Simulation summary

formula, case, functional, remark, result
non-crystalline As2Se3, "reaction Se-Se + H2O → Se-OH + H-Se of one molecule with one Se-Se bond, at one 2.36 Å bond picked for a low product, with the attacked Se bonded to 1 Se and 1 As, and the leaving Se to 1 Se and 1 As at an angle of 108° to the bond", PBE0-D3(BJ) on r2SCAN+rVV10 geometries, a learned potential made the glass; the highest of 2 saddles; a higher saddle may lie on the way, calculated gamma-point energy gap of the simulation cell at the TS geometry 2.20 eV
amorphous Na2Si2O5, "reaction Na-O + H2 → Na-H + H-O of one molecule with one Na-O bond, at one 2.23 Å bond picked as typical, with the attacked Na bonded to 5 O, and the leaving O to 1 Si and 3 Na at angles of 97°, 97° and 134° to the bond", PBE0-D3(BJ) on r2SCAN+rVV10 geometries, a learned potential made the glass; the attacked bond doesn't fully break, calculated gamma-point energy gap of the simulation cell at the TS geometry 4.90 eV; calculated Γ-point band gap of the product supercell 4.87 eV
"a-SiC:H (42 at.% H, Si40C44H60)", "reaction Si-Si + H2S → Si-SH + H-Si of one molecule with one Si-Si bond, at one 2.21 Å bond picked for a low transition state, with the attacked Si bonded to 1 H, 2 C and 1 Si, and the leaving Si to 3 C and 1 Si at angles of 88°, 100° and 115° to the bond", r2SCAN+rVV10, the glass is a bond-switching model; the attacked bond doesn't fully break, calculated gamma-point energy gap of the simulation cell at the TS geometry 2.76 eV; calculated Γ-point band gap of the product supercell 2.90 eV
non-crystalline Ga2O3, "reaction Ga-O + H2S → Ga-SH + H-O of one molecule with one Ga-O bond, one bond selected for low E_TS, r = 1.91 Å, CN(attacked Ga) = 5 O, CN(leaving O) = 3 Ga, θ(Ga–O–Ga) = 120° and 121° relative to the bond", PBE0-D3(BJ) on r2SCAN+rVV10 geometries, a learned potential made the glass, calculated band gap E_g at Γ of the pristine host (no molecule present) 4.58 eV; calculated E_g(Γ) of the cell in the reactant complex 3.87 eV
non-crystalline Al3O3N, "reaction Al-N + NH3 → Al-NH2 + H-N of one molecule with one Al-N bond, for cleavage of one typical Al–N bond of length 2.04 Å, Al center bound to 4 O and 1 N, departing N bound to 4 Al, angles at N of 108°, 117° and 124° to the bond", PBE0-D3(BJ) on r2SCAN+rVV10 geometries, a learned potential made the glass, calculated band gap E_g at Γ of the pristine host (no molecule present) 5.47 eV
a-SiBCN containing 8 at.% H (Si28B24N54C8H10 cell), "reaction B-C + CH3OH → B-OCH3 + H-C of one molecule with one B-C bond, one reaction site chosen for its low-lying saddle point, scissile bond 1.64 Å, target B with a first shell of 1 N and 2 C, leaving C with 2 B and 2 Si at 91°, 117° and 121° to the scissile bond", PBE0-D3(BJ) on r2SCAN+rVV10 geometries, the glass is a bond-switching model; this glass's gap and easiest reactions may be those of defects, calculated band gap E_g at Γ of the pristine host (no molecule present) 3.82 eV
amorphous ZnSnO3, "reaction Zn-O + NH3 → Zn-NH2 + H-O of one molecule with one Zn-O bond, at one 2.01 Å bond picked for a low transition state, with the attacked Zn bonded to 4 O, and the leaving O to 2 Sn and 1 Zn at angles of 98° and 132° to the bond", PBE0-D3(BJ) on r2SCAN+rVV10 geometries, a learned potential made the glass; a higher saddle may lie on the way, calculated gamma-point energy gap of the simulation cell at the TS geometry 3.02 eV
non-crystalline Hf2Si2O5N2, "reaction Si-O + NH3 → Si-NH2 + H-O of one molecule with one Si-O bond, one typical scissile bond of 1.59 Å, first coordination shell of the attacked Si: 4 O, of the leaving O: 1 Si and 1 Hf subtending 129°", PBE0-D3(BJ) on r2SCAN+rVV10 geometries, a learned potential made the glass, calculated band gap E_g at Γ of the pristine host (no molecule present) 5.32 eV; calculated E_g(Γ) of the cell in the reactant complex 5.45 eV; calculated Γ-point band gap of the product supercell 5.30 eV
non-crystalline Ta3N5, "reaction Ta-N + HBr → Ta-Br + H-N of one molecule with one Ta-N bond, one representative bond of length 2.12 Å between the attacked Ta (bound to 6 N) and the departing N (bound to 4 Ta, at 88°, 99° and 171° to the bond)", PBE0-D3(BJ) on r2SCAN+rVV10 geometries, a learned potential made the glass; leaves out any barrier to the bond's final parting, calculated gamma-point energy gap of the simulation cell at the TS geometry 2.95 eV
non-crystalline CaMgSi2O6, "reaction Si-O + HF → Si-F + H-O of one molecule with one Si-O bond, representative scissile bond of 1.65 Å, attacked Si center 4-fold coordinated by O, departing O 2-fold by Si with a bond angle of 121°", PBE0-D3(BJ) on r2SCAN+rVV10 geometries, a learned potential made the glass, calculated band gap E_g at Γ of the pristine host (no molecule present) 6.39 eV; calculated E_g(Γ) of the cell in the reactant complex 6.46 eV; calculated gamma-point energy gap of the simulation cell at the TS geometry 6.40 eV; calculated Γ-point band gap of the product supercell 6.37 eV
non-crystalline Nb2O5, "reaction Nb-O + NH3 → Nb-NH2 + H-O of one molecule with one Nb-O bond, representative scissile bond of 2.05 Å, attacked Nb center 7-fold coordinated by O, departing O 2-fold by Nb with a bond angle of 110°", PBE0-D3(BJ) on r2SCAN+rVV10 geometries, a learned potential made the glass, calculated band gap E_g at Γ of the pristine host (no molecule present) 4.86 eV; calculated E_g(Γ) of the cell in the reactant complex 4.91 eV
amorphous MgSiO3, "reaction Mg-O + NH3 → Mg-NH2 + H-O of one molecule with one Mg-O bond, at one 2.09 Å bond picked as typical, with the attacked Mg bonded to 5 O, and the leaving O to 1 Si and 3 Mg at angles of 91°, 95° and 104° to the bond", PBE0-D3(BJ) on r2SCAN+rVV10 geometries, a learned potential made the glass, calculated band gap E_g at Γ of the pristine host (no molecule present) 6.20 eV; calculated E_g(Γ) of the cell in the reactant complex 5.90 eV; calculated Γ-point band gap of the product supercell 5.93 eV
non-crystalline HfSiO4, "reaction Hf-O + HBr → Hf-Br + H-O of one molecule with one Hf-O bond, one representative scissile bond (2.11 Å), attacked Hf centre bound to 6 O, leaving-group O bound to 1 Si and 2 Hf at 92° and 135° to the scissile bond", PBE0-D3(BJ) on r2SCAN+rVV10 geometries, a learned potential made the glass; the attacked bond doesn't fully break, calculated gamma-point energy gap of the simulation cell at the TS geometry 5.75 eV; calculated Γ-point band gap of the product supercell 5.88 eV
non-crystalline GeSe, "reaction Ge-Ge + HCl → Ge-Cl + H-Ge of one molecule with one Ge-Ge bond, one bond, 2.58 Å, low-TS site, attacked Ge: 3 Se, 1 Ge, leaving Ge: 1 Se, 2 Ge, at 93° and 97° to the bond", r2SCAN+rVV10, a learned potential made the glass, calculated band gap E_g at Γ of the pristine host (no molecule present) 0.94 eV; calculated E_g(Γ) of the cell in the reactant complex 0.93 eV
non-crystalline In2O3, "reaction In-O + CH3OH → In-OCH3 + H-O of one molecule with one In-O bond, one representative bond of length 2.16 Å between the attacked In (bound to 6 O) and the departing O (bound to 4 In, at 100°, 110° and 127° to the bond)", PBE0-D3(BJ) on r2SCAN+rVV10 geometries, a learned potential made the glass, calculated band gap E_g at Γ of the pristine host (no molecule present) 2.91 eV
non-crystalline La2Si2O7, "reaction Si-O + H2S → Si-SH + H-O of one molecule with one Si-O bond, one 1.58 Å bond screened for low product energy, nearest neighbours 4 O for the attacked Si and 1 Si plus 2 La for the leaving O, whose remaining bonds lie 103° and 147° from this one", PBE0-D3(BJ) on r2SCAN+rVV10 geometries, a learned potential made the glass; the molecule falls apart with no barrier; the attacked bond doesn't fully break, calculated Γ-point band gap of the product supercell 6.07 eV